Calculated properties

Task: estimate the r2SCAN+rVV10 result for Be₃P₄ (beryllium phosphide) (space group C222₁, #20).
Answer: volume per atom 15.5 Å³/atom

Task: estimate the r2SCAN+U result for Cu₅MnSc₆O₁₃ (copper manganese scandium oxide) (space group P6̄m2, #187).
Answer: volume per atom 12.5 Å³/atom

Q: What does r2SCAN+U give for Fe2GeO5 (space group Pbam)?
A: The volume per atom is 12.5 Å³/atom.

Q: What does r2SCAN+U give for Fe₅V₄O₁₅ (iron vanadium oxide) (space group C2/c, #15)?
A: The volume per atom is 12.2 Å³/atom.

Q: What does r2SCAN give for Mg₄Hf₃V₂N₉ (magnesium hafnium vanadium nitride) (space group C2/m, #12)?
A: The volume per atom is 10.5 Å³/atom.

Q: What does r2SCAN give for HfV₂C (hafnium vanadium carbide) (space group I4/mmm, #139)?
A: The volume per atom is 13.7 Å³/atom.

Task: estimate the r2SCAN+U result for Na₅Co₄O₉ (sodium cobalt oxide) (space group C2/m, #12).
Answer: volume per atom 9.6 Å³/atom

Task: estimate the r2SCAN+U result for Sr₂CrOsO₆ (strontium chromium osmium oxide) (space group R3̄, #148).
Answer: volume per atom 11.9 Å³/atom